According to DFT (r2SCAN), Ag on Mg's site in MgO (space group Fm-3m) (in its lowest form at each charge) (remark: not checked against measurements) has an isotropic principal value of the elastic dipole (positive if it expands the crystal) (charge -1, Fermi level at the valence band top) of 12.4 eV. At the DFT (PBEsol) level, Rh on Al's site in B2 NiAl (space group Pm-3m) (remark: not checked against measurements) shows an isotropic principal value of the elastic dipole (positive if it expands the crystal) of 1.2 eV. At the DFT (PBEsol) level, a substitutional Ir dopant in Pt (space group Fm-3m) (remark: this method missed its lab check) shows an isotropic principal value of the elastic dipole (positive if it expands the crystal) of -1.8 eV. According to RPBE, Ru replacing Co in fluorite-type CoSi₂ (remark: not checked against measurements) has an isotropic principal value of the elastic dipole (positive if it expands the crystal) of 7.6 eV. According to DFT (r2SCAN), Si replacing C in cubic TaC (remark: not checked against measurements) has an isotropic principal value of the elastic dipole (positive if it expands the crystal) of 23.0 eV. According to hybrid DFT (HSE06), an In vacancy in zinc-blende InP (space group F-43m) (most stable configuration of each charge state) has an isotropic principal value of the elastic dipole (positive if it expands the crystal) (charge -3, Fermi level at the valence band top) of -8.2 eV. According to DFT (r2SCAN), a substitutional Cr dopant in c-Si (most stable configuration of each charge state) has an isotropic principal value of the elastic dipole (positive if it expands the crystal) (charge 0) of 2.1 eV. At the DFT (PBEsol) level, Be replacing Al in CsCl-type RuAl (remark: not checked against measurements) shows an isotropic principal value of the elastic dipole (positive if it expands the crystal) of -6.3 eV. At the DFT (r2SCAN) level, N replacing P in cubic GaP (most stable configuration of each charge state) (remark: not checked against measurements) shows an isotropic principal value of the elastic dipole (positive if it expands the crystal) (charge 0) of -11.9 eV. According to DD-r2SCAN, a substitutional Cu dopant in alpha-Ge (most stable configuration of each charge state) (remark: the spin is unsure) has an isotropic principal value of the elastic dipole (positive if it expands the crystal) (charge 0) of -1.7 eV. According to DD-r2SCAN, Cu replacing Si in 3C-SiC (most stable configuration of each charge state) (remark: not checked against measurements) has an isotropic principal value of the elastic dipole (positive if it expands the crystal) (charge 0) of 4.8 eV. At the DFT (r2SCAN) level, K at an interstitial site in zinc-blende SiGe (alloy with ordered site occupancies, in the most stable geometry found along its diffusion pathway) (remark: a rival form or path lies close; not checked against measurements) shows an isotropic principal value of the elastic dipole (positive if it expands the crystal) (charge +1, Fermi level at the valence band top) of 15.7 eV. At the DFT (PBEsol) level, a substitutional Au dopant in Mo (space group Im-3m) (remark: this method missed its lab check) shows an isotropic principal value of the elastic dipole (positive if it expands the crystal) of 2.6 eV. At the DFT (r2SCAN) level, a substitutional Hf dopant in face-centered cubic Rh (remark: the same calculation in PBEsol missed its lab check) shows an isotropic principal value of the elastic dipole (positive if it expands the crystal) of 10.0 eV. At the RPBE level, Mo replacing Ni in CaF2-type NiSi₂ (remark: not checked against measurements) shows an isotropic principal value of the elastic dipole (positive if it expands the crystal) of 5.9 eV. At the DFT (PBEsol) level, a substitutional Ru dopant in fcc Cu (remark: this method missed its lab check) shows an isotropic principal value of the elastic dipole (positive if it expands the crystal) of 3.1 eV.